We ran ωB97X-D3(BJ) on gaseous BMe3(thf) (name: trimethyl(tetrahydrofuran)boron) and found that its Hirshfeld charge on B is 0.09 e, its q_Hirshfeld per Me ligand is -0.14 e and its Hirshfeld group charge of tetrahydrofuran is 0.33 e.

When the recoil ejection of SiF from the surface of (110)-oriented Si slab terminated with one H per top atom and then given 9.6 F-for-H substitutions per nm² (8.71 eV center-of-mass recoil of SiF along the outward normal, with its Si atom 1.34 Å below the highest atom and 3 Si-Si bonds to the substrate, cell area 1.25 nm², T = 0 K, one trajectory) is calculated with r²SCAN molecular dynamics, the F_restoring on SiF at t = 109.71 fs is 0.34 eV/Å and the F_restoring on SiF at t = 142.41 fs is 0.18 eV/Å.

We ran r²SCAN on HSE06 geometries on a complex of substitutional F on the O site and substitutional Sr on the Hf site (F_O–Sr_Hf) in HfO2 in Pca21, No. 29 (charge 0, spin 1/2, on the O site with 3 Hf at a mean 2.10 Å, about C1 symmetry, nucleus: O with 3 Hf at 2.03 to 2.14 Å, 4.54 Å from the atom with the most spin) (remark: this charge is never the stable one; the electron may be partly the host's own) and found that its quadrupolar coupling constant χ of oxygen-17 is 1.35 MHz and its net unpaired spin inside the atomic Voronoi polyhedron is 0.021 electrons.

We ran DFT (PBEsol) on an adsorbed Mo monomer on Pt(111) stretched biaxially by 3% (remark: not checked against measurements) and found that its surface migration energy by the hopping mechanism, easiest direction is 0.667 eV.

When a Cl atom (bonded to Si; one of 5 alike) of intact adsorbed Si2Cl6 on β-Si3N4(0001) with 6.0 OH and 6.0 NH per nm² (coverage 0.67 per nm²) is calculated with PBEsol ΔSCF on r²SCAN+rVV10 geometries (remark: not checked against measurements; the surface is metastable, as it has a lower form; partly dissociated, with a bond stretched by over 18%; a bond of the surface opens), the Cl 2p3/2 XPS chemical shift referenced to the Cl atom bonded to Si in the free Si2Cl6 molecule is -1.18 eV.

We ran HSE06-D3(BJ)//r²SCAN+rVV10 on the reaction H(g) + CH3* → CH4(g) (abstraction by a radical) at a surface C atom on diamond (110) face with all other surface sites capped by H atoms (adjacent C-H group, surface supercell of 1.07 nm²) (remark: not checked against measurements) and found that its pre-reaction adsorption energy, negative when bound is 0.00 eV, its energy of reaction between isolated reactants and isolated products is -1.78 eV, its reaction energy from separated reactants to adsorbed products, before desorption is -1.94 eV and its energy of desorption of the gaseous product is 0.16 eV.

When the etch step (*O)3SiF + HF(g) + H2O(g) → (*O)2SiF2 + *OH + H2O(g) (HF breaking the Si-O back bond, with H2O as the proton's relay; biaxially strained by -2%) on α-cristobalite SiO2(101) surface with 4.9 single silanols/nm² (1.57 nm² surface cell) is calculated with HSE06-D3(BJ)//r²SCAN+rVV10 (remark: r2SCAN+rVV10 missed its lab check on barriers), the forward barrier from the adsorbed state is 1.47 eV, the transition-state energy minus the sum of the isolated reactant energies is 0.21 eV and the reverse barrier from the adsorbed products is 0.56 eV.

We ran LAK on r²SCAN geometries on an O atom (bonded to 4 Zn; 3.49 Å from the defect) at an O vacancy holding one H (charge +1; as H on metal; the missing O was bonded to 1 In and 3 Zn; nearest metals Zn at 1.9 Å, Zn at 1.9 Å, In at 2.4 Å, Zn at 2.8 Å and In at 3.0 Å) in amorphous In-Zn oxide (In:Zn = 1:2) (remark: such values missed their lab check; a learned potential made the glass; includes a lasting rearrangement of the glass) and found that its ¹⁷O quadrupolar coupling constant C_Q is -1.49 MHz.

We ran HISS on substitutional Au on the Zr site (Au_Zr) in monoclinic O2Zr (net spin moment: 0 μB for charge -1, 1 μB for charge -2) (remark: the host also self-traps holes; such values missed their lab check) and found that its vertical transition energy for radiative hole capture, initial charge state -2 is 2.36 eV and its vertical photoionization energy for hole emission from charge state -1 is 5.37 eV.

When N on O's site in rutile SnO2 in P42/mnm (net spin 2 μB at charge +3 and 1 μB at charge +2) is calculated with DD-r²SCAN (remark: it has rearranged away from the named sites; one charge is never the lowest (negative U)), the total mass-weighted distortion ΔQ (+3/+2) is 3.44 amu^½ Å and the maximum atomic displacement between charge states +3 and +2 is 0.31 Å.

When [VO2(C2H5NO2)2(H2O)]⁺ dissolved in water (trigonal bipyramidal, singlet, ligand bound by 2 carboxyl O, protonated at amine N ×2; ligand, in any protonation state: glycinate) is calculated with B3LYP-D4/C-PCM with no outer waters, the bond length r(O-H) at the H bearing the most positive charge is 0.971 Å, the zero-point energy (ZPE) is 523.1 kJ/mol and the number of atoms coordinated to V is 5.

We ran rev-vdW-DF2 on dissociation of adsorbed Al(CH2CHCH2)I into Al(CH2CHCH2)* and I* on Al-terminated NiAl(100) and found that its aluminum-iodine distance in the activated complex (bond being broken) is 4.43 Å, its magnitude of the imaginary frequency at the transition state in the rigid-slab approximation is 10 cm^-1 and its E_ZPE(TS) − E_ZPE(IS) is -0.01 eV.

When C on O's site next to Mo on In's site in bixbyite In2O3 in Ia-3 (charge +3, on the In site with 6 O at 2.18 Å, atom: Mo with 1 C at 1.82 Å and 5 O at 2.02 to 2.13 Å, part of the defect) is calculated with r²SCAN ΔSCF (remark: such values missed their lab check, which had only other elements), the initial-state term of ΔE_B(Mo 3d) (reference: Mo on the In site, defect charge +3) is -2.32 eV.

When the surface reaction CH3NC(CH3)NCH2_ads → CH3NC(CH3)NCH_ads + H_ads on RuAl(110), Al/Ru termination is calculated with harmonic transition-state theory on r²SCAN+rVV10//rev-vdW-DF2 (remark: the same calculation in rev-vdW-DF2 missed its lab check on barriers; the slab's lower magnetic state isn't used), the log10(k_1/s⁻¹), forward step, T = 200 °C is 13.0, the log10(k_1/s⁻¹), forward step, T = 300 °C is 13.1, the log10(k_1/s⁻¹), forward step, T = 400 °C is 13.1, the lg(k_rev/s⁻¹) at 300 °C, site-normalised, unit coverages is 6.7 and the log10 of the reactive sticking probability at 300 °C is 0.0.

When the W adatom on Si/W-terminated C11b WSi2(110) (ideal cut) is calculated with r2SCAN meta-GGA (remark: not checked against measurements; its lowest form is W on Si's site plus Si adatom; uses lower magnetic states in which it wasn't relaxed; this ideal face wouldn't be stable in equilibrium), the Vineyard frequency prefactor, hop along [-110] is 2.7 THz and the size of the imaginary frequency along the reaction coordinate at the transition state, migration along [-110] is 1.0 THz.

We ran HSE06 hybrid DFT on O_i in the interfacial region of HfO2 on Si(001) (0.5 Å into the Si from interface 2, the lower (001) face of Si against HfO2, bonded to 2 Si at charge 0, Fermi level at the VBM of Si, against O2 molecules) (remark: one site in one model; not checked against measurements) and found that its formation energy of the 0 charge state is -3.93 eV.

We ran PBE0-D3(BJ)/SMD//B3LYP-D4 on the aqueous oxidation of the Si-H bond of Si(OSiH3)2(SiH3)-H (a cluster model of silicon's native oxide) by H2O2 with F⁻ (3 additional explicit water molecules, 1 M preassociated etchant, stepwise oxidation) (remark: this method missed its lab check; the change with temperature is unreliable) and found that its log10 of the reaction rate per bond in 1/s from the Eyring equation at 80 °C with the preassociated etchant complex at 1 M is 0.0.

We ran r²SCAN+rVV10 on a single Bi adatom at a close-packed step on the Au(100) surface and found that its shortest distance to an Au atom at the bottom of the step is 2.84 Å, its QTAIM charge at the foot of the step is 0.60 e and its size of the Hirshfeld local spin moment at the step foot is 0.00 Bohr magnetons.

We ran B2GP-PLYP-D3(BJ)//ωB97X-D3(BJ) on the gas-phase electron-impact dissociative ionization e + Cr(C2H4)(CO)5 → Cr(C2H4)(CO)4⁺ + CO + 2e (remark: not checked against measurements; the double hybrid and the other functionals disagree; a ground state's spin is unsure; spin-contaminated) and found that its thermochemical onset at 0 K is 10.47 eV.

We ran LAK on r²SCAN geometries on S-doped GaP (F-43m, 7.7×10²⁰ cm⁻³, 3.12% of P sites substituted) (periodic neutral impurities, r2SCAN lattice of the undoped host, spin-orbit coupling neglected) (remark: not checked against measurements) and found that its E_F − E_C (rigid-band approximation, undoped host at the same electron concentration) is 0.212 eV and its rigid-band density of states at the Fermi level of the undoped host at the same electron concentration is 5.9e+21 per eV per cm³.

When a nitrogen adatom on rhenium (0001) is calculated with RPBE (remark: the same calculation in r2SCAN+rVV10 missed its lab check on barriers), the surface migration energy by the hopping mechanism, easiest direction is 0.548 eV.

When the intermediate in the aqueous cleavage of the Ge-Ge bond of Ge(GeH3)3-GeH3 (a cluster model of germanium) by NH2O⁻ (3 further explicit waters, etchant at 1 mol/L, direct path with no adduct; at this point: with the bond broken and a new group on the center) is calculated with ωB97M-V/SMD//B3LYP-D4, the intrinsic atomic orbital partial charge on the central germanium atom is 0.42 e, the IAO charge on the leaving Ge is -0.43 e and the bond order (Wiberg) of the new Ge–O linkage is 0.66.

We ran r²SCAN molecular dynamics on the recoil ejection of Mo from the surface of monolayer of MoS2, then modified (S replaced by O: 2.9 per nm²) (kick along the outward normal to the Mo atom, which has 4 Mo-S and 2 Mo-O bonds to the surface and lies 1.66 Å below the highest atom, 1.40 nm² cell at 0 K) (remark: not checked against measurements; it probably has to squeeze past another atom; from the kinematics of one elastic head-on hit from behind, so not a sputtering threshold) and found that its binary-collision lower limit on the He ion energy needed for the threshold recoil is 125 eV, its binary-collision lower limit on the Ne ion energy needed for the threshold recoil is 33.6 eV, its binary-collision lower limit on the Ar ion energy needed for the threshold recoil is 23.2 eV, its binary-collision lower limit on the Kr ion energy needed for the threshold recoil is 19.4 eV, its binary-collision lower limit on the Xe ion energy needed for the threshold recoil is 19.8 eV and its electron energy E_e required to produce the threshold recoil in a head-on elastic collision is 549 keV.

We ran HSE06 hybrid DFT on tungsten substituting for hafnium near the interface of amorphous HfO2 on amorphous InGaZn4O7 (distance to interface 1 = 0.6 Å, in a-HfO2, O coordination number 5) (remark: one site in one model; one charge is only metastable; this method missed its lab check; includes rebonding) and found that its vertical transition level relative to the a-InGaZn4O7 valence band maximum, q = +1 → +2 is 1.77 eV, its Franck-Condon shift in the final state of the +1 → +2 charge transition is 1.15 eV and its mass-weighted distortion ΔQ (+2/+1) is 5.7 amu^½ Å.

When cubic SiC (3C, F-43m) with 3.12% of the silicon atoms replaced by vanadium (1.5×10²¹ cm⁻³) (neutral dopants in a periodic supercell, lattice constants fixed at the undoped r2SCAN values, -42m site symmetry, without SOC) is calculated with HSE06 on r²SCAN geometries (remark: not checked against measurements; another form is close in energy, and other methods may prefer it), the zone-folding-corrected conduction-band group velocity relative to the undoped band's, at the Fermi level that one electron per dopant would give is 0.80, the spectral weight of the unfolded conduction band at the hypothetical E_F for n = N_dopant is 71 %, the contribution of vanadium orbitals to the conduction band at the hypothetical Fermi surface for one electron per dopant is 30 % and the projected weight of the undoped conduction band on the atom to be replaced, at the level one electron per dopant would reach is 2.2 %.

We ran DD-PBE0 on HSE06 geometries on a complex of substitutional N on the P site and interstitial H (N_P–H_i) in InP (charge 0, spin 1/2, about C3v symmetry, nucleus: P with 4 In at 2.56 to 2.59 Å, 4.92 Å from the atom with the most spin, mean of 6 alike) (remark: the isotropic part lacks core polarization) and found that its A_iso(³¹P) is 8.26 MHz and its ³¹P anisotropic hyperfine coupling constant b (A∥ = a + 2b) is 1.93 MHz.

We ran r²SCAN+rVV10 on a freestanding anatase (I41/amd) TiO2 (101) slab with 6 cation layers (bare 2×1 supercell of 39 Å² with 2 Dy substituting for Ti and 1 O vacancy, dopants in cation layer 2 from the surface) (remark: not checked against measurements; the k-mesh can miss a band edge; 4f levels left out) and found that its IE (dopant-side face) is 7.25 eV, its far-side ionization potential (IP) is 7.69 eV, its electron affinity (EA) at the face closest to the dopants is 4.50 eV, its electron affinity of the far surface is 4.95 eV and its calculated energy band gap (counting any surface states) is 2.75 eV.

When the gas-phase ion-pair formation e⁻ + Te(NH2)(NEt2) → Te(NEt2)⁺ + NH2⁻ + e⁻ is calculated with B2GP-PLYP-D3(BJ)//ωB97X-D3(BJ) (remark: not checked against measurements; a ground state's spin is unsure), the thermochemical onset at 0 K is 8.70 eV.

We ran r2SCAN meta-GGA on antipolar Pbca-HfO2 with 6.25% of the host cations replaced by gadolinium and 1.56% of the oxygen sites left vacant to compensate (polar-phase (111) in-plane lattice, ε_∥ = -3%, this phase in its lowest-energy epitaxial orientation, single quasirandom Hf30Gd2O63 supercell) (remark: not checked against measurements) and found that its energy above the polar Pca2_1 film is -13.4 meV per formula unit.

When the reaction O-H* + SiH2Cl2 → O-SiH2Cl* + HCl (first ligand exchange) on a-InGaZnO4 (6.9 OH/nm²) (1.16 nm² supercell) is calculated with HSE06-D3(BJ)//r²SCAN+rVV10 (remark: r2SCAN+rVV10 missed its lab check on barriers; a higher saddle may lie on the way; one patch of a glass that a learned potential made), the forward barrier from the adsorbed state is 0.69 eV, the energy of the activated complex with the isolated reactants taken as zero is -0.45 eV, the reverse barrier from the adsorbed products is 0.62 eV and the overall barrier for reaction and desorption, taken as the largest uphill energy difference from any earlier to any later state is 0.69 eV.

We ran r2SCAN meta-GGA on osmium impurity atoms dissolved in Si3Ti5 in P63/mcm, No. 193 (chemical potentials bounded by the elemental phases or spontaneous vacancy formation, competing compounds not considered) (remark: this method missed its lab check) and found that its activation energy for Ti-vacancy-mediated diffusion at equilibrium under Ti-rich conditions, referenced to the most stable site is 6.64 eV and its Q (V_Ti mechanism, equilibrium, Si-rich, from the most stable site) is 4.81 eV.

We ran r²SCAN on HSE06 geometries on S on N's site next to a vacancy of B in BN in F-43m (charge +1, spin 1/2, about Cs symmetry, nucleus: B with 3 N at 1.53 to 1.55 Å and 1 S at 1.89 Å, 3.08 Å from the atom with the most spin) (remark: may be spin-contaminated; in a test radical the isotropic part was over 25% off the all-electron value) and found that its a_iso(¹¹B) is -25.6 MHz and its ¹¹B anisotropic hyperfine constant b (A∥ = a + 2b) is -4.84 MHz.